First-principles data

Task: estimate the r2SCAN result for La(HCO2)3 in R3m.
Answer: electronic contribution to the dielectric constant 2.91, ionic permittivity 4.56, index of refraction 1.71, linear birefringence 0.018, reflectance R (hν < Eg) 0.068 and high-frequency polarizability α∞ 12.9 Å³ per formula unit

Task: estimate the r2SCAN result for triclinic Cs2CdCr4O14·2H2O in P-1, no. 2.
Answer: electronic contribution to the dielectric constant 2.92, ionic permittivity 3.21, index of refraction 1.71, linear birefringence 0.103, reflectance R (hν < Eg) 0.068 and high-frequency polarizability α∞ 39.4 Å³ per formula unit

Q: What does r2SCAN give for Be2GeSiN4 in I-4?
A: The electronic contribution to the dielectric constant is 4.60, the ionic permittivity is 4.12, the index of refraction is 2.14, the linear birefringence is 0.017, the reflectance R (hν < Eg) is 0.132 and the high-frequency polarizability α∞ is 9.11 Å³ per formula unit.

Q: What does r2SCAN give for monoclinic BaScBS4 in P21/m, no. 11 (remark: has imaginary modes)?
A: The electronic contribution to the dielectric constant is 5.93, the index of refraction is 2.43, the linear birefringence is 0.161, the reflectance R (hν < Eg) is 0.174, the high-frequency polarizability α∞ is 21.9 Å³ per formula unit and the highest polar LO phonon frequency is 692 cm⁻¹.

Q: What does r2SCAN and r2SCAN+rVV10 give for triclinic CsBi2Br7 in P-1, no. 2?
A: The electronic contribution to the dielectric constant is 4.32, the ionic permittivity is 7.10, the index of refraction is 2.08, the linear birefringence is 0.075, the reflectance R (hν < Eg) is 0.123 and the high-frequency polarizability α∞ is 44.9 Å³ per formula unit.

Q: What does HSE06 give for orthorhombic Ba3AlF9 in Pnma, no. 62?
A: The electronic contribution to the dielectric constant is 2.23, the index of refraction is 1.49, the linear birefringence is 0.013, the reflectance R (hν < Eg) is 0.039 and the high-frequency polarizability α∞ is 14.3 Å³ per formula unit.

Task: estimate the r2SCAN and r2SCAN+rVV10 result for Cd2P2Se6 in R-3.
Answer: electronic contribution to the dielectric constant 7.09, ionic permittivity 4.85, index of refraction 2.66, linear birefringence 0.500, reflectance R (hν < Eg) 0.206 and high-frequency polarizability α∞ 39.7 Å³ per formula unit

Q: What does PBEsol+U give for MnPS3 in C2/m?
A: The electronic contribution to the dielectric constant is 5.97, the ionic permittivity is 3.38, the index of refraction is 2.44, the linear birefringence is 0.579, the reflectance R (hν < Eg) is 0.176 and the high-frequency polarizability α∞ is 15.7 Å³ per formula unit.